Simulation summary

Task: estimate the optB88-vdW//rev-vdW-DF2 result for the bond-breaking step RhCl3* → RhCl2* + Cl* on silicon-precovered rhodium (111), 9.9 Si nm⁻² (1.01 nm² cell) (remark: the same calculation in rev-vdW-DF2 missed its lab check on clean surfaces' barriers; a bond is so stretched that an adsorbate may be little more than its pieces; it may split as it lands).
Answer: activation energy from the adsorbed reactant 0.24 eV